Calculated properties

| compound | symmetry | method | result |
|---|---|---|---|
| Ge4As2Te7 | R-3m, #166 | r2SCAN+rVV10 | Vzz at the As nucleus -1.24 ×10²¹ V/m²; asymmetry parameter η of the As EFG tensor 0.00; size of the As NMR quadrupolar coupling CQ 9.34 MHz; highest-frequency As NQR line 4.67 MHz |
| Au9Pd3Ca2 | C222, #21 | r²SCAN | Vzz at the Ca nucleus 1.16 ×10²¹ V/m²; asymmetry parameter η of the Ca EFG tensor 0.02; size of the Ca NMR quadrupolar coupling CQ 1.14 MHz; highest-frequency Ca NQR line 0.245 MHz |
| Na2BiAsTe4 | P2/m | r2SCAN+rVV10 | Vzz at the Bi nucleus 4.09 ×10²¹ V/m²; asymmetry parameter η of the Bi EFG tensor 0.60; size of the Bi NMR quadrupolar coupling CQ 41.7 MHz; highest-frequency Bi NQR line 6.75 MHz; Vzz at the As nucleus -1.30 ×10²¹ V/m²; asymmetry parameter η of the As EFG tensor 0.13 |
| In2Pd2La | P2_1/m, #11 | r²SCAN | Vzz at the La nucleus 6.83 ×10²¹ V/m²; asymmetry parameter η of the La EFG tensor 0.07; size of the La NMR quadrupolar coupling CQ 34.0 MHz; highest-frequency La NQR line 7.28 MHz |
| LaYCo2Ge4 | Amm2 | r²SCAN | Vzz at the La nucleus 4.23 ×10²¹ V/m²; asymmetry parameter η of the La EFG tensor 0.62; size of the La NMR quadrupolar coupling CQ 21.0 MHz; highest-frequency La NQR line 4.33 MHz; Vzz at the Y nucleus 1.73 ×10²¹ V/m²; asymmetry parameter η of the Y EFG tensor 0.51 |
| RuSr2TlO6 | C2/m, #12 | r²SCAN | Vzz at the Tl nucleus -4.05 ×10²¹ V/m²; asymmetry parameter η of the Tl EFG tensor 0.23; Vzz at the Sr nucleus -5.12 ×10²¹ V/m²; asymmetry parameter η of the Sr EFG tensor 0.65; size of the Sr NMR quadrupolar coupling CQ 37.8 MHz; highest-frequency Sr NQR line 6.08 MHz |
| zirconium phosphate sulfate (Zr2(PO4)2(SO4)) | Cc, #9 | r²SCAN | Vzz at the S nucleus -0.97 ×10²¹ V/m²; asymmetry parameter η of the S EFG tensor 0.66; size of the S NMR quadrupolar coupling CQ 1.63 MHz; highest-frequency S NQR line 0.871 MHz |
| Ta5Sb4 | I4/m, #87 | r²SCAN | Vzz at the Sb nucleus -14.6 ×10²¹ V/m²; asymmetry parameter η of the Sb EFG tensor 0.52; size of the Sb NMR quadrupolar coupling CQ 191 MHz; highest-frequency Sb NQR line 54.8 MHz |
| Au3CoSc4 | P4/mmm, #123 | r²SCAN | Vzz at the Co nucleus 1.43 ×10²¹ V/m²; asymmetry parameter η of the Co EFG tensor 0.00; size of the Co NMR quadrupolar coupling CQ 14.5 MHz; highest-frequency Co NQR line 3.11 MHz |
| Pd2IrRh | R3m, #160 | r²SCAN | Vzz at the Rh nucleus 1.15 ×10²¹ V/m²; asymmetry parameter η of the Rh EFG tensor 0.00 |
| Sc3Hf3MnSb2 | P-62m | r²SCAN | Vzz at the Sb nucleus 0.80 ×10²¹ V/m²; asymmetry parameter η of the Sb EFG tensor 0.00; size of the Sb NMR quadrupolar coupling CQ 10.5 MHz; highest-frequency Sb NQR line 3.14 MHz |
| Ag2Ca3Ba2 | C2/m, #12 | r²SCAN | Vzz at the Ba nucleus -5.07 ×10²¹ V/m²; asymmetry parameter η of the Ba EFG tensor 0.80; size of the Ba NMR quadrupolar coupling CQ 28.9 MHz; highest-frequency Ba NQR line 16.0 MHz; Vzz at the Ag nucleus -3.49 ×10²¹ V/m²; asymmetry parameter η of the Ag EFG tensor 0.59 |